Compound  Symmetry  Case  Theory  Result
Sc2Te3 (scandium(III) telluride)  C2/c  -  DFT-PBEsol  mean density of states in a window of roughly ±0.2 eV centred on EF 0.083 states/eV per atom; Voigt–Reuss–Hill shear modulus 27.43 GPa; isotropic Young's modulus in the Voigt–Reuss–Hill (VRH) scheme 67.36 GPa; Poisson's ratio (Hill) 0.228; polycrystalline P-wave velocity 3.772 km s⁻¹; shear sound speed (polycrystalline) 2.240 km s⁻¹
TiNbAlC  P63mc  -  DFT-HSE06  mean density of states in a window of roughly ±0.2 eV centred on EF 0.270 states/eV per atom
In2Ga2N3As  Pmm2  +3.6% biaxial strain in the (010) plane  DFT-r2SCAN  mean density of states in a window of roughly ±0.2 eV centred on EF 0.123 states/eV per atom; strain-induced change in total energy 28.16 meV per atom; average in-plane stress (tensile positive) 7.322 GPa
Mo2Ti3  I4/mmm  -  DFT-HSE06  mean density of states in a window of roughly ±0.2 eV centred on EF 0.891 states/eV per atom
AlAsTe2  R3m  constrained to the TlAsTe2 lattice  DFT (LDA)  mean density of states in a window of roughly ±0.2 eV centred on EF 0.193 states/eV per atom; mean Fermi velocity ⟨vF⟩ 4.784 10⁵ m/s
CdHg2STe2  C222  -  SOGGA  mean density of states in a window of roughly ±0.2 eV centred on EF 0.029 states/eV per atom
BaGe3Zn  I4mm  -  r2SCAN+SOC  mean density of states in a window of roughly ±0.2 eV centred on EF 0.283 states/eV per atom
IrPt  R-3m  -  DFT-r2SCAN  mean density of states in a window of roughly ±0.2 eV centred on EF 1.279 states/eV per atom; mean Fermi velocity ⟨vF⟩ 5.013 10⁵ m/s; Voigt–Reuss–Hill shear modulus 136.1 GPa; isotropic Young's modulus in the Voigt–Reuss–Hill (VRH) scheme 358.4 GPa; elastic stiffness c11 493.4 GPa; elastic stiffness c12 262.6 GPa
Al2Co3V  P4/mmm  under uniaxial strain of -1.2% in the [001] direction  TASK  mean density of states in a window of roughly ±0.2 eV centred on EF 0.530 states/eV per atom; spin polarization near EF 82.77 %; largest on-site spin moment 1.040 Bohr magnetons
C4HfNb2Ta  Pmm2  -  DFT-PBEsol  mean density of states in a window of roughly ±0.2 eV centred on EF 0.329 states/eV per atom; Voigt–Reuss–Hill shear modulus 219.9 GPa; isotropic Young's modulus in the Voigt–Reuss–Hill (VRH) scheme 532.9 GPa; Poisson's ratio (Hill) 0.211; polycrystalline P-wave velocity 7.413 km s⁻¹; shear sound speed (polycrystalline) 4.484 km s⁻¹
H2Hf2Pd  I4/mmm  -  DFT-HSE06  mean density of states in a window of roughly ±0.2 eV centred on EF 0.461 states/eV per atom
CuPtZr6  Pm-3  -  DFT-HSE06  mean density of states in a window of roughly ±0.2 eV centred on EF 0.691 states/eV per atom
MoN3Ta2  R32  under uniaxial strain of +2% in the [0001] direction  rev-vdW-DF2  mean density of states in a window of roughly ±0.2 eV centred on EF 0.405 states/eV per atom; strain-induced change in total energy 8.628 meV per atom; longitudinal stress in uniaxial tension (+) or compression (−) 13.25 GPa
Ir2ZnGe  Fm-3m  -  DFT-HSE06  mean density of states in a window of roughly ±0.2 eV centred on EF 0.184 states/eV per atom; mean Fermi velocity ⟨vF⟩ 5.331 10⁵ m/s
Au2SnY2  Immm  -  DFT-PBEsol  mean density of states in a window of roughly ±0.2 eV centred on EF 0.691 states/eV per atom; direction-averaged Drude plasma frequency 4.264 eV; direction-averaged ρλ 15.59 10⁻¹⁶ Ω m²
CoNiP4W2  P-3m1  -  rMS-RPBEl  mean density of states in a window of roughly ±0.2 eV centred on EF 0.297 states/eV per atom
SbTiW2  P42/mmc  -  DFT-PBEsol  mean density of states in a window of roughly ±0.2 eV centred on EF 0.512 states/eV per atom; Voigt–Reuss–Hill shear modulus 108.8 GPa; isotropic Young's modulus in the Voigt–Reuss–Hill (VRH) scheme 280.6 GPa; elastic stiffness c11 442.5 GPa; elastic stiffness c12 104.8 GPa; elastic stiffness c13 132.9 GPa
B3CMo6  Amm2  -  MS-B86bl  mean density of states in a window of roughly ±0.2 eV centred on EF 0.484 states/eV per atom
Ba2Bi3  Immm  +2% (001) biaxial strain  DFT-HSE06  mean density of states in a window of roughly ±0.2 eV centred on EF 0.382 states/eV per atom; strain-induced change in total energy 8.168 meV per atom; average in-plane stress (tensile positive) 1.592 GPa
B2 HfNi  Pm-3m  -  r2SCAN+rVV10  mean density of states in a window of roughly ±0.2 eV centred on EF 0.816 states/eV per atom; mean Fermi velocity ⟨vF⟩ 5.077 10⁵ m/s; direction-averaged Drude plasma frequency 6.067 eV; direction-averaged ρλ 7.202 10⁻¹⁶ Ω m²
MoP (molybdenum phosphide)  I41md  -  DFT-PBEsol  mean density of states in a window of roughly ±0.2 eV centred on EF 0.594 states/eV per atom; mean Fermi velocity ⟨vF⟩ 4.074 10⁵ m/s; direction-averaged Drude plasma frequency 4.590 eV; basal-plane Drude plasma energy ħω_p 4.492 eV; c-axis unscreened plasma energy 4.780 eV; direction-averaged ρλ 10.48 10⁻¹⁶ Ω m²
AlNi4Y  Cmmm  -  DFT-PBEsol  mean density of states in a window of roughly ±0.2 eV centred on EF 0.548 states/eV per atom; Voigt–Reuss–Hill shear modulus 74.40 GPa; isotropic Young's modulus in the Voigt–Reuss–Hill (VRH) scheme 192.3 GPa; direction-averaged Drude plasma frequency 3.904 eV; direction-averaged ρλ 13.61 10⁻¹⁶ Ω m²; Poisson's ratio (Hill) 0.292
AgNb5  Cmmm  +3% strain along [100], no Poisson relaxation  HSEsol  mean density of states in a window of roughly ±0.2 eV centred on EF 0.707 states/eV per atom
ScTiP2  I41/amd  on the lattice of ScHfP2  DFT-PBEsol  mean density of states in a window of roughly ±0.2 eV centred on EF 0.474 states/eV per atom